Simulation summary

Calculations on zincblende aluminum monophosphide with WC yield a mean electron mass of 0.32 electron masses. With vdW-DF2, we obtain for VWN2 (P63/mmc) a density of states within about 0.2 eV of the Fermi level of 0.277 states/eV per atom. With DFT (PBE), we obtain for ordered Ta₀.₅Nb₀.₅N (P6̄) a volume of 11.5 Å³ per atom. Calculations on AuAg (P6̄m2) with PET-OMat-S (machine-learned potential) yield an energy relative to the CuPt type structure of 2.93 meV/atom. With MACE-MPA-0 (machine-learned potential), we obtain for Cr₂MoO₉ (Cmmm) a lowest optical phonon at the zone centre (negative if imaginary) of -428.0 cm⁻¹. With GFN1-xTB (tight binding), we obtain for TaTi₃S₈ (P3̄m1) (remark: doubtful: it relaxed to a cell whose proportions differ from the given one's by over 8%) a lowest optical phonon at the zone centre (negative if imaginary) of 18.67 cm⁻¹. Calculations on ordered CdSe₀.₄Te₀.₆ (I4̄m2) (P = 4 GPa) with DFT (PBE) yield a lattice constant a of 4.458 Å, a lattice constant c of 31.05 Å, a density of 5.936 g/cm³, a mean distance to the nearest neighbour of 2.704 Å, a shortest distance from Cd to its first shell of neighbours of 2.635 Å and a longest distance from Cd to its first shell of neighbours of 2.773 Å. Calculations on Zr₂Te₃ (R3̄) with DFT (PBE) yield a density of states within about 0.2 eV of the Fermi level of 0.469 states/eV per atom.